First-principles data

Within r²SCAN, Ta3MnFe8 (R3m) is found to have an absolute value of the spin moment μ_S at the Mn site (SOC included) of 3.63 Bohr magnetons, an absolute value of the spin moment μ_S at the Fe site (SOC included) of 2.43 Bohr magnetons and a total spin moment M_spin with spin–orbit coupling (SOC) of 19.79 μB per formula unit.

monoclinic sodium iron gold iodide (NaFeAuI₅) (C2/c, no. 15) was studied in r2SCAN+U+rVV10, where its absolute value of the spin moment μ_S at the Fe site (SOC included) equals 3.78 Bohr magnetons.

tetragonal francium gadolinium sulfide (FrGdS₄) (P4/nbm, no. 125) was studied in r2SCAN+rVV10, where its absolute value of the spin moment μ_S at the Gd site (SOC included) equals 6.96 Bohr magnetons.

Within r²SCAN, KPaVO5 (C2/c) is found to have an absolute value of the spin moment μ_S at the V site (SOC included) of 0.68 Bohr magnetons and a total spin moment M_spin with spin–orbit coupling (SOC) of 0.99 μB per formula unit.

orthorhombic NpTeI (Pmmn, no. 59) was studied in r2SCAN+rVV10, where its absolute value of the spin moment μ_S at the Np site (SOC included) equals 3.68 Bohr magnetons.

Within r2SCAN+rVV10, triclinic RePCl₉ (P1̄, no. 2) is found to have an absolute value of the spin moment μ_S at the Re site (SOC included) of 1.69 Bohr magnetons.

Within r2SCAN+rVV10, monoclinic cesium lithium neptunium sulfide (CsLi₃Np₂S₆) (C2/m, no. 12) is found to have an absolute value of the spin moment μ_S at the Np site (SOC included) of 2.66 Bohr magnetons.

Within r²SCAN, orthorhombic W₂CoIr₅ intermetallic (Amm2, no. 38) is found to have an absolute value of the spin moment μ_S at the Co site (SOC included) of 1.66 Bohr magnetons.